{"compound": "molybdenum (Mo)", "space_group": "Im3̄m", "system": "copper replacing molybdenum at the pure edge (1/2)⟨111⟩ dislocation, 1/2⟨111⟩(110) slip system, dislocation line along ⟨112⟩, one defect every 7.7 Å along the dislocation", "method": "r²SCAN on PBEsol geometries", "remark": "this method missed its lab check in other metals", "dislocation binding energy Eb (Eb > 0 means attraction) [eV]": 1.23}
{"compound": "silicon (100) surface in the 2×1 reconstruction with one fluorine atom at each end of every dimer", "system": "etch step (*O)(*Si)(*SiF)SiF + HF(g) → (*O)(*SiF)SiF2 + *SiH (HF breaking the Si-Si back bond; O inserted in one of its back bonds), lateral cell size: 1.18 nm²", "method": "transition-state theory on HSE06-D3(BJ)//r²SCAN+rVV10 with a ωB97M-V cluster correction", "remark": "r2SCAN+rVV10 missed its lab check on barriers", "log10(r/s⁻¹) for barrier crossing per vacant site from the gas at 1 Torr and 25 °C": -17.9, "log10(r/s⁻¹) for barrier crossing per vacant site from the gas at 1 Torr and 250 °C": -8.9, "log10(r/s⁻¹) for barrier crossing per vacant site from the gas at 1 Torr and 600 °C": -4.0, "log₁₀ of the surface reaction rate constant k (s⁻¹) from the adsorbed state at 25 °C": -14.7, "log₁₀ of the surface reaction rate constant k (s⁻¹) from the adsorbed state at 250 °C": -3.2, "log₁₀ of the surface reaction rate constant k (s⁻¹) from the adsorbed state at 600 °C": 2.9}
{"compound": "a vacancy of O at the 180° domain wall on (010) in polar orthorhombic (Pca21) HfO2", "system": "with the tetragonal pattern kept and the polar layers in register, charge +2, defect at (0.25, 0.75, 0.25) of the non-polar parent's cell, 3-fold O site, one defect per 53 Å² of wall, wall moving with oxygen staying in its cation tetrahedron", "method": "HSE06 on r²SCAN+rVV10 geometries", "remark": "not checked against measurements; the wall slides freely from some places; uncorrected for its images' field, which can attract the wall", "overall barrier to wall passage through the defect, lower-barrier direction [eV]": 0.770, "overall energy barrier for the domain wall to pass the defect, harder direction [eV]": 0.789}
{"compound": "pseudomorphic Cu/Ni(111)", "system": "3 ML", "method": "r²SCAN+rVV10", "electron work function [eV]": 5.06, "shortest bond from the contact layer to a substrate Ni atom [Å]": 2.49, "Bader atomic charge averaged over the first layer [e]": 0.01, "top-layer spin magnetic moment per atom (Hirshfeld, absolute value) [Bohr magnetons]": 0.00, "d-band center (εd) of the topmost layer relative to EF [eV]": -2.71}
{"compound": "the gas-phase dissociative electron attachment e⁻ + dmp → (CH3)2NCH2CH2 + CH2⁻", "system": "parent molecule: 3-dimethylaminopropyl radical", "method": "CCSD(T)//ωB97X-D3(BJ)", "remark": "not checked against measurements", "thermochemical threshold Eth(0 K) [eV]": 3.53}
{"compound": "amorphous SiO₂ with 4.1×10¹⁴ OH/cm²", "system": "reaction O-H* + Hf(OtBu)4 → O-Hf(OtBu)3* + tBuOH (Hf(OtBu)4 = tetrakis(tert-butoxo)hafnium) at a full inhibitor layer of acetic acid (bound by AcOH + OH* → C2H3O2* + H2O; 3.4 per nm²), 1.45 nm² periodic slab model", "method": "r²SCAN+rVV10", "remark": "not checked against measurements; one patch of a glass that a learned potential made; the separated products may be too high; the slab has a lower form", "overall energy change of reaction from isolated reactants to isolated products [eV]": -0.69}
{"compound": "LiRuIn2", "space_group": "Fm-3m", "method": "HSE06", "remark": "not checked against measurements", "SF, summed over both spins [Å⁻²]": 31.4, "Fermi velocity averaged over the Fermi surface [×10⁵ m/s]": 8.61, "DOS at EF [states/(eV atom)]": 0.431}
{"compound": "the aqueous oxidation of the Si-Si bond of Si(SiH3)3-SiH3 (a cluster model of silicon) by H2O2", "system": "3 further explicit waters, etchant at 1 mol/L, multistep oxidation", "method": "ωB97M-V/SMD//B3LYP-D4", "remark": "this method missed its lab check", "gas-phase electronic term ΔE‡_gas of the Gibbs energy of activation at 25 °C [kJ/mol]": 62.2, "implicit solvation term in ΔG‡ (25 °C) [kJ/mol]": 8.0, "ΔZPE term of the free-energy barrier ΔG‡ at 25 °C [kJ/mol]": 0.7, "thermal enthalpy term in the activation free energy at 25 °C [kJ/mol]": -3.9, "entropic barrier −TΔS‡ at 25 °C [kJ/mol]": 61.5}
{"compound": "Si• with Ge, O and Si back bonds near the interface of HfO₂/SiO₂ on Si₀.₇₅Ge₀.₂₅(001) coherently strained to Si", "system": "0.6 Å into the Si0.75Ge0.25 from interface 1, the upper (001) face of Si0.75Ge0.25 against SiO2, total charge 0, reaction: Si-H + HCl → Si-Cl + H2", "method": "r2SCAN", "remark": "one path at one site in one model; an end point may not be fully relaxed; not checked against measurements", "energy of the initial state with respect to a lone neutral passivated site and a free HCl molecule [eV]": -0.72, "transition-state energy relative to the isolated neutral passivated site and gas-phase HCl [eV]": 1.91, "E_final − [E(isolated neutral passivated site) + E(HCl, gas)] [eV]": -0.25, "ΔE_rxn (separated reactants → separated products) [eV]": -0.47}
{"compound": "cobalt disilicide (CoSi₂)", "space_group": "Fm3̄m", "system": "random vacancies on the Co sublattice, 9% of Co sites, equivalent to 2.9 per 100 total lattice sites", "method": "r²SCAN on PBEsol geometries", "approximate percentage of the projected density of states at EF on Co atoms [%]": 75, "approximate percentage of the projected density of states at EF on Si atoms [%]": 25}
{"compound": "gaseous tris(methylcyclopentadienyl)scandium (Sc(MeCp)3)", "system": "C atom (bonded to H, 2 C and Sc; C-C 1.41 to 1.42 Å, C-Sc 2.50 Å; one of 6 alike), gas phase, single molecule", "method": "RPBE ΔSCF on r²SCAN+rVV10 geometries", "remark": "its lab check passed, but lacked some of these elements", "C 1s ionization potential (IP, relative to vacuum, aligned to one experimental line) [eV]": 289.27, "ΔEB(C 1s) relative to C bound to 4 H in CH₄(g) [eV]": -1.57}
{"compound": "β-Si₃N₄(0001) functionalized with NH₂ at 6.0/nm² and NH at 6.0/nm²", "system": "band of the bend of NH bonded to two Si (the 3rd highest in wavenumber of 4 such; one mode per cell) at the reacting site after the step N-H* + Si(nPr)Cl3 → N-Si(nPr)Cl2* + HCl, slab model with a cell area of 1.5 nm²", "method": "PBEsol", "remark": "not checked against measurements; the product may have lower forms; rough, from few k-points", "infrared intensity per cell, sum of the two in-plane polarizations [km/mol]": 230}
{"compound": "the gas-phase dissociative ionization e⁻ + SnMeI → SnI + CH3⁺ + 2 e⁻", "method": "PBE0-D3(BJ)//ωB97X-D3(BJ)", "remark": "not checked against measurements", "thermochemical threshold Eth(0 K) [eV]": 12.23}
{"compound": "gas-phase dissociative ionization e⁻ + ZnMeBr → ZnMe⁺ + Br + 2 e⁻", "method": "B2GP-PLYP-D3(BJ)//ωB97X-D3(BJ)", "remark": "not checked against measurements", "thermochemical threshold Eth(0 K) [eV]": 11.32}
{"compound": "one Ni atom on a free-standing 1H-MoS₂ monolayer with a top-bottom S vacancy pair at the closest possible separation", "method": "RPBE on r²SCAN+rVV10 geometries", "remark": "not checked against measurements; the top is a crossing of two electronic states; assumes that the spin changes freely", "ΔE‡ for passage through the sheet, relative to the landing site [eV]": 2.50}
{"compound": "CH3CCH adsorbed on Al/Ni-terminated NiAl(110)", "method": "rev-vdW-DF2", "change in zero-point energy upon adsorption [eV]": 0.05, "net charge of the adsorbed species by Bader analysis [e]": -1.45, "work-function difference between the surface with and without the adsorbate, one adsorbate per 0.94 nm² [eV]": -0.44, "highest harmonic wavenumber of the adsorbate [cm-1]": 2990}
{"compound": "low-density amorphous InGaZnO₄ (4.75 g/cm³)", "system": "O atom (bonded to 2 In, 1 Ga and 1 Zn; 3.41 Å from the defect) at an O vacancy holding one H (charge +1; as H on metal; the missing O was bonded to 1 In and 2 Ga; nearest metals In at 2.0 Å, Ga at 2.7 Å, Ga at 2.9 Å, Zn at 3.2 Å and Zn at 3.3 Å)", "method": "r2SCAN", "remark": "such values missed their lab check; a learned potential made the glass; includes a lasting rearrangement of the glass; the sign means little, as η is near 1", "¹⁷O quadrupolar coupling constant C_Q [MHz]": 3.22, "electric-field-gradient (EFG) asymmetry η": 0.96}
{"compound": "amorphous In-Zn-O with In:Zn = 1:5", "system": "Zn atom (bonded to 4 O; 3.91 Å from the defect) at interstitial H (charge -1; as H on metal; nearest metals Zn at 1.6 Å, Zn at 1.7 Å, Zn at 2.7 Å, Zn at 2.8 Å and In at 2.8 Å)", "method": "r2SCAN", "remark": "not checked against measurements; a learned potential made the glass; usually not the lowest form at this charge; without the cell's charged background, about 0.2 eV higher per unit of positive charge; with the core hole its sign may differ", "initial-state zinc 1s core-electron binding energy minus its mean value in the film without defects [eV]": 0.28, "defect-induced initial-state shift in the Zn 1s binding energy of the same atom [eV]": -0.04}
{"compound": "gas-phase dissociative electron attachment e⁻ + Sn(O)Me → SnO⁻ + CH3", "method": "r²SCAN-D4//ωB97X-D3(BJ)", "remark": "not checked against measurements", "thermochemical threshold Eth(0 K) [eV]": -0.15}
{"compound": "gaseous Rh(C2H4)(CO)", "system": "name: carbonyl(ethylene)rhodium", "method": "ωB97M-V//ωB97X-D3(BJ)", "ΔE_relax (anion, neutral geometry → anion geometry) [eV]": -0.17}
{"compound": "wurtzite GaN alloyed with La at 8.33% of the cation sites", "system": "(0001) film, equibiaxial strain -2%, one SQS realization, cell contents Ga₄₄La₄N₄₈", "method": "r²SCAN+rVV10", "remark": "not checked against measurements", "kt2 (electromechanical coupling) [%]": 1.1}
{"compound": "wurtzite AlN with Sc on 16.7% of the cation sites, with the dopants filling adjacent basal planes in turn", "system": "stress-free, Al40Sc8N48 cell", "method": "r²SCAN+rVV10", "a lattice parameter [Å]": 3.168, "lattice constant c [Å]": 5.057}
{"compound": "gaseous GeMe3(acac)⁻", "system": "doublet, anion of: (acetylacetonato)trimethylgermane", "method": "ωB97X-D3(BJ)", "remark": "the ion is at best metastable", "ZPE [eV]": 5.977}
{"compound": "O-terminated TiN(111) (1 ML of O on the sites of the next N layer, with H on one third of the O atoms)", "system": "C atom (bonded to 3 H and Al; one of 2 alike) of intact adsorbed AlMe2Cl, adsorbate coverage of 1.08 per nm²", "method": "RPBE ΔSCF on r²SCAN+rVV10 geometries", "remark": "not checked against measurements; an idealized termination; the hole is probably overscreened in this small cell", "C 1s CLS (reference: C bonded to 3 H and Al in AlMe2Cl gas, WF of the adsorbate-free surface added) [eV]": -2.71}
{"compound": "O vacancy near the interface of SiO₂ on Si₀.₇₅Ge₀.₂₅(110) strained to Si", "system": "0.9 Å deep in amorphous SiO₂ from interface 2, site coordinated to 2 Si, EF = 0 measured from the Si₀.₇₅Ge₀.₂₅ VBM, molecular O₂ reference", "method": "HSE06", "remark": "one site in one model; not checked against measurements", "formation energy, charge state 0 [eV]": 5.10}
{"compound": "clean tungsten (110) surface", "system": "reaction MoCl5 → MoCl4* + Cl* at a full inhibitor layer of butylamine (bound by BuNH2 → C4H10N* + ½ H2; 6.1 per nm²), less one molecule per cell,, surface cell area 1.48 nm², p = 10 Pa", "method": "transition-state theory on optB88-vdW//r²SCAN+rVV10", "remark": "not checked against measurements; from a constrained structure, not a true saddle; other bonds change too; the adsorbed precursor is ionized, so this holds only at about one per cell; the inhibitors move aside, over an unknown barrier; the top may be a constrained point on the way into the layer; with estimated vibrations", "log10(net TOF / s⁻¹) at 250 °C, without competing reactions": 1.0, "log10(net TOF / s⁻¹) at 400 °C, without competing reactions": 2.6, "log10(net TOF / s⁻¹) at 550 °C, without competing reactions": 2.1}
{"compound": "tetragonal (P42/nmc) ZrO2 with La on 12.5% of the cation sites and compensating vacancies on 3.12% of the O sites", "system": "clamped to the polar phase's (111) plane at +2% biaxial strain, in its own lowest orientation, one quasi-random Zr28La4O62 cell", "method": "r²SCAN+rVV10", "remark": "the tetragonal cell is distorted, and is tetragonal only on average", "crystal density [g/cm3]": 5.973, "effective IR-active phonon frequency [cm-1]": 238}
{"compound": "the reaction CH3N(CH2)CHCN(CH3)CH3* + O* → CH3N(CH)CHCN(CH3)CH3* + OH* on Co(0001)", "method": "harmonic transition-state theory on rev-vdW-DF2", "remark": "this method missed its lab check on barriers", "log10 of the forward rate coefficient in s⁻¹ per surface site at 200 °C, for unit coverages of the reactants": 0.8, "log10 of the forward rate coefficient in s⁻¹ per surface site at 300 °C, for unit coverages of the reactants": 2.9, "log10 of the forward rate coefficient in s⁻¹ per surface site at 400 °C, for unit coverages of the reactants": 4.4, "log₁₀(k_−1/s⁻¹), reverse step, per site with θ = 1 for each reacting adsorbate, T = 300 °C": 4.4}
{"compound": "amorphous In-Ga-Zn-O (In:Ga:Zn = 1:1:4)", "system": "O atom (neighbours Zn at 1.96 Å (which has 4 O), Zn at 1.98 Å (4 O), Zn at 2.02 Å (4 O), Zn at 2.07 Å (5 O)), quenched, defect-free, sample ID 4, 1 eV broadening applied, energy calibrant: measured ZnO peak", "method": "LAK with a full core hole on r²SCAN geometries", "remark": "not checked against measurements; a learned potential made the glass", "cross section at the 1st of 3 maxima in the O K-edge NEXAFS spectrum [Mb]": 1.02, "σ_peak (O K-edge, 2nd of 3 peaks) [Mb]": 0.78, "O K-edge absorption cross section at the 3rd of 3 peaks [Mb]": 0.37}
{"compound": "an isolated pair of neutral Zr and Sn atoms", "system": "lowest electronic state found", "method": "scalar-relativistic r²SCAN", "E(next) − E(lowest) for the electron configurations found at R = 2.4 Å [eV]": 0.01}
{"compound": "gas-phase dissociation Al(NEtMe)3 → Al(NEtMe)2 + NEtMe", "method": "r²SCAN-D4//ωB97X-D3(BJ)", "remark": "not checked against measurements", "bond cleavage energy at 0 K [eV]": 3.59}
{"compound": "gas-phase dissociation GeHMe2 → GeMe2 + H", "method": "B2GP-PLYP-D3(BJ)//ωB97X-D3(BJ)", "remark": "not checked against measurements; a structure keeps a stray imaginary mode", "bond cleavage energy at 0 K [eV]": 2.25}